1. trigonal CaO2H2(0001) on top of cubic Mg3NF3(100): r²SCAN+rVV10 work of separation (WoS) 0.688 J/m2, shortest nearest-neighbor distance across the interface 1.68 angstrom, interface dipole potential -1.73 eV
2. film of fcc Ag(100) on monoclinic HfO2(11-1): r²SCAN+rVV10 with HSE06 band edges (remark: this method failed a lab check: a barrier's change between two metals on one substrate) electron barrier height 1.63 eV, hole barrier height 4.03 eV
3. HfSiO4(100) with an Ag(111) overlayer: r²SCAN+rVV10 (remark: this method failed a lab check: a work of adhesion's change between two substrates) interfacial cleavage energy 0.670 J/m2, work of adhesion (lesser of the work of separation and twice the metal surface energy) 0.670 J/m2, contact angle θ 117 degrees
4. P-3m1 MgCl2(0001) on F-43m CdTe(110): r²SCAN+rVV10 work of separation (WoS) 0.136 J/m2, shortest nearest-neighbor distance across the interface 3.76 angstrom, interface dipole potential -0.0710 eV
5. Fm-3m Au(110) on R3c BiFeO3(11-20): r²SCAN+rVV10 with HSE06 band edges (remark: this method failed a lab check: a barrier's change between two metals on one substrate) electron barrier height 1.34 eV, hole barrier height 2.04 eV
6. Fm-3m KCl(110) on I-42d AgAlTe2(110), fit 2: r²SCAN+rVV10 with HSE06 band edges Ev(KCl) - Ev(AgAlTe2) -3.61 eV, Ec(KCl) - Ec(AgAlTe2) 1.02 eV
7. bcc W(110) on top of tetragonal Ni3P(110): r²SCAN+rVV10 work of separation (WoS) 4.16 J/m2, shortest nearest-neighbor distance across the interface 2.39 angstrom, contact potential difference 0.195 eV
8. orthorhombic Mo2C(101) on top of trigonal Li2ZrF6(10-11): r²SCAN+rVV10 shortest nearest-neighbor distance across the interface 2.17 angstrom, interface dipole potential 0.326 eV
9. rock-salt KF(100) on top of tetragonal RbAlF4(111), fit 2: r²SCAN+rVV10 work of separation (WoS) 0.392 J/m2, shortest nearest-neighbor distance across the interface 2.51 angstrom, interface dipole potential -0.804 eV
10. cubic HfB12(110) on top of cubic TiNiSn(110): r²SCAN+rVV10 shortest nearest-neighbor distance across the interface 2.02 angstrom, interface dipole potential 0.397 eV
11. cubic Si(100)/α-B6O(10-11) interface: r²SCAN+rVV10 with HSE06 band edges Ev(Si) - Ev(B6O) 0.574 eV, Ec(Si) - Ec(B6O) -1.11 eV
12. Y2Pa3C7 [#139]: r2SCAN V/N 15.2 Å³ per atom